[RPBE//r2SCAN+rVV10] θ-TaN(0001), with a full layer of NH in the places of the next N, reaction N-H* + HfCl4 → N-HfCl3* + HCl, surface cell area 0.89 nm² (remark: r2SCAN+rVV10 missed its lab check on barriers; its electronic state is in doubt): reaction barrier from the adsorbed state = 0.48 eV, apparent activation energy relative to the separated reactants = 1.04 eV
[r2SCAN ΔSCF on r2SCAN+rVV10 geometries] clean (110)-oriented NiAl surface, O atom (bonded to 2 Al and Ni of the surface) of reacted CO2 (split into O (on Al and Ni) and CO (on Ni)), surface coverage 1.08 nm⁻² (remark: not checked against measurements; other products may be lower): O 1s CLS vs. C-bonded O in gas-phase CO2 (WF of the adsorbate-free surface added) = -6.87 eV, initial-state part of BE(O 1s) + Φ(adsorbate-free surface) − BE(1s of C-bonded O in CO2 gas) = -1.95 eV, final-state component ΔE_final of the O 1s shift from O bonded to C in CO2 gas, after addition of the work function of the surface without adsorbate = -4.92 eV
[ωB97M-V/SMD//B3LYP-D4] the aqueous cleavage of the Si-N bond of Si(OH)2-NH in the ring Si(OH)2NH(SiH2NH)3 (a cluster model of silicon nitride) by HF2⁻, 3 further explicit waters, etchant at 1 mol/L, associative path (remark: this method missed its lab check): ΔG_PC relative to isolated reactants (T = 25 °C) = -27.4 kJ mol⁻¹
[rev-vdW-DF2] reaction Si(CH3)2(N(C(CH3)(NCH3))(CH3))* → Me-amd* + Si(CH3)2* on Cu(111), Me-amd: N,N'-dimethylacetamidinate: transition-state N–Si bond length for the bond being broken = 2.90 angstrom, magnitude of the TS imaginary frequency with the slab atoms held fixed = 95 cm⁻¹, net atomic Bader charges summed over the adsorbate in the transition state = -0.21 e, ZPE correction to the forward barrier = -0.06 eV
[HSE06-D3(BJ)//r2SCAN+rVV10] amorphous SiO2 terminated with free OH groups at 1.4 per nm², etch step (*O)SiF3 + HF(g) → *OH + SiF4(g) (HF breaking the last Si-O back bond; once the site has reacted with 2 HF), reacting Si initially has nearest neighbors F at 1.56, 1.57 and 1.58 Å and O at 1.59 Å and loses its bond to the one at 1.59 Å, 1.45 nm² cell (remark: not checked against measurements; one patch of a glass that a learned potential made; one site of one small amorphous model; the surface is metastable, as it has a lower form): energy of adsorption before reaction (negative = favourable) = -0.43 eV, ΔE (separated reactants → separated products) = 0.10 eV, ΔE_rxn (separated reactants → separated products, best site found) = -0.03 eV, ΔE_rxn from isolated reactants to adsorbed products (before desorption) = -0.15 eV, desorption energy of the gas-phase product = 0.25 eV
[r2SCAN] a-InZnO (In:Zn = 1:2), Zn atom (bonded to 4 O; 3.54 Å from the defect) at an O vacancy (charge 0; the missing O was bonded to 4 In; nearest metals In at 1.7 Å, In at 1.8 Å, In at 2.5 Å, Zn at 2.9 Å and In at 2.9 Å) (remark: such values missed their lab check; a learned potential made the glass; includes a lasting rearrangement of the glass): ⁶⁷Zn quadrupole coupling constant (C_Q) = -13.1 MHz, EFG asymmetry parameter η = 0.36
[r2SCAN+rVV10] silicon oxycarbide (amorphous, 9 at% C, 0 at% H, model formula Si42C10O64), one He atom, at the saddle point of the hop through one cell's limiting aperture, a ring window of 9 Si and 9 O atoms, centered 2.43 Å from the closest atom of the undeformed glass, nearest contact He–O 2.46 Å (remark: the glass is a bond-switching model): Bader atomic charge Q(He) = -0.01 e, largest atomic displacement u_max (glass atoms only) = 0.04 angstrom, deformation energy of the glass = 0.01 eV
[HSE06] interstitial H near the interface of Al2O3 on Al0.25Ga0.75N(0001), 5.0 Å into the amorphous Al2O3 from interface 1, the Ga face, (0001), of Al0.25Ga0.75N against Al2O3, bonded to 1 O at charge +1, bonded to 2 Al at charge -1, Fermi level at the VBM of Al0.25Ga0.75N, against H2 molecules (remark: one site in one model; the H stays a proton, with its electrons on the stack's own atoms; not checked against measurements): E^f (q = 0) = 2.15 eV